DFT results

Q: What does r2SCAN+rVV10//rev-vdW-DF2 give for the reaction 2 Ni(EtCp)2(g) + 3 Al(CH3)3(g) → Ni2Al3(s) + 4 cyclo[C(CHCH3)CHCHCHCH](g) + 9/2 C2H4(g) + 13/2 H2(g) (remark: this method missed its lab check, putting depositions too far uphill)?
A: The ΔE_elec of reaction is 6.21 eV, the Δ_rG at 200 °C, p_i = 1 bar for every gas is -0.58 eV, the Δ_rG at 300 °C, p_i = 1 bar for every gas is -1.73 eV and the Δ_rG at 400 °C, p_i = 1 bar for every gas is -2.88 eV.